| Crystal | Symmetry | System | Functional | Remark | Result |
|---|---|---|---|---|---|
| Ca2BeN2 | I4/mmm | - | HSE06 hybrid DFT | - | computed band gap 2.00 eV |
| Zn3Cd2MgS6 | #8 | neutral F_i, pure-element reservoirs, 36-atom supercell | r2SCAN meta-GGA | - | formation energy -2.07 eV |
| Zn3SSeTe | #6 | neutral V_Se (site 1 of 2), calculated in a cell of 24 atoms | DD-RSH-CAM | - | computed widest gap near the Fermi level 1.958 eV; computed gap between filled and empty levels 1.958 eV |
| W3Nb4 | - | thin (0001)-oriented layer, approximately 13 Å thick, {111} in cubic notation, with vanadium replacing the outermost tungsten | vdW-DF-cx | - | work function 4.12 eV |
| Sn2Al3PtCa3 | - | thin (10-10)-oriented layer, roughly 12 angstroms thick, using the ordered phase's crystallographic axes | r2SCAN meta-GGA | - | computed band gap 0.00 eV |
| AlCo3Mn2 (1 0 0) surface | #65 | 7.9 Å thick layer | DFT (PBEsol) | - | surface energy 2.77 J/m² |
| Ag5LaBa2S6 | #12 | O_S (next to 5 Ag), 1 of 12 replaced | HSE06 hybrid DFT | - | computed widest gap near the Fermi level 2.329 eV; computed gap between filled and empty levels 2.329 eV |
| Al2Fe3Si | #194 | neutral V_Fe, pure-element reservoirs, 36-atom supercell | DFT (PBEsol) | - | formation energy 1.66 eV |
| Al12Mo2NbTi | #139 | neutral V_Mo, calculated in a cell of 32 atoms | WC | - | density of states within about 0.4 eV of the Fermi level 0.306 states/eV per atom |
| PtPd2Cu | Cmcm | (001) surface, 7.6 Å film | HSE12s | - | computed band gap 0.00 eV |
| AgAl5 | P-3m1 | - | EAM (force field) | - | bulk modulus 87 GPa |
| MnFe2Co3 | Cmmm | - | r2SCAN meta-GGA | - | density of states within about 0.2 eV of the Fermi level 0.467 states/eV per atom; spin polarisation near the Fermi level -28.35 %; largest spin moment on one atom 2.998 μB |
| Co10FeMn3 | #6 | - | MACE-MPA-0 (machine-learned potential) | - | formation energy 0.04 eV per atom |
| Hf2TaSe4Te2 | P3m1 | P substituting for Te (next to 3 Hf), 1 in 8 | r2SCAN meta-GGA | - | density of states within about 0.4 eV of the Fermi level 0.304 states/eV per atom |
| CaMg2Hg3O6 | C2/m | - | HSE06 hybrid DFT | - | volume 14.7 Å³ per atom |
| MoVF6 (10-10) surface | #148 | 4.5 Å thick layer | DFT (PBEsol) | - | electron affinity 5.37 eV |
| Ni8Ru | #139 | - | HSE06 hybrid DFT | doubtful: it includes the strain energy of another functional's geometry | formation energy -0.05 eV per atom |
| Ni2AlSi2Ge | P21 | - | SevenNet-l3i5 (machine-learned potential) | - | formation energy -0.39 eV per atom |
| Al3In4P4As3 | #1 | neutral P_Al (next to 4 P), pure-element reservoirs, 28-atom supercell | DFT (PBEsol) | - | formation energy 2.73 eV |
| Sn2PtS2Se4 | P3m1 | neutral Se vacancy (site 3 of 4), 63-atom cell | HLE17 | - | computed gap between filled and empty levels 0.192 eV |
| Al3IrTi | #221 | neutral V_Ti, calculated in a cell of 30 atoms | r2SCAN meta-GGA | - | density of states within about 0.4 eV of the Fermi level 0.478 states/eV per atom; spin polarisation near the Fermi level 35.86 %; net spin moment of the cell 4.979 μB; largest spin moment on one atom 0.763 μB |
| Ir3Co5Rh | #44 | - | MACE-MPA-0 (machine-learned potential) | - | transverse speed of sound in a polycrystal 3.114 km/s; elastic Debye temperature 442.1 K |
| Hf3Zr2S4Se6 | - | sheet | r2SCAN meta-GGA | - | lattice constant a 3.742 Å; lattice constant b 16.29 Å; height between the outermost atoms 3.252 Å |
| SnHfMg2O6 | #146 | neutral V_Hf, calculated in a cell of 40 atoms | DFT (PBEsol) | - | net spin moment of the cell 4 μB; largest spin moment on one atom 0.585 μB |
| BiAuAg2Ca4 | #166 | - | DFT (PBEsol) | - | formation energy -0.57 eV per atom |
| La2Pd6P | R-3m | (0001) surface, 11.3 Å film | r2SCAN+SOC | - | density of states within about 0.2 eV of the Fermi level 0.350 states/eV per atom |
| YB6 | Pm-3m | Br substituting for B, 1 in 24 | r2SCAN meta-GGA | - | substitution energy 6.16 eV |
| Zr4TaN4 | I4/m | neutral Ta-on-Zr antisite, 36-atom cell, from the pure elements | r2SCAN meta-GGA | - | formation energy 1.48 eV |
| SrCoSi | P4/nmm | (100) surface, 3.9 Å film | DFT-LDA | - | computed band gap 0.00 eV |
| RhKSe2 (10-10) surface | #164 | 9.9 Å thick layer | HISS+SOC | - | computed smallest direct gap 1.666 eV |
| Hf2Ta2C3 | C2/m | (001) surface, 15.9 Å film | r2SCAN+SOC | - | work function 3.89 eV |
| AuPd | #12 | Zn_Au, 1 of 18 replaced | MS-B86bl | doubtful: it includes the strain energy of another functional's geometry | substitution energy -1.09 eV |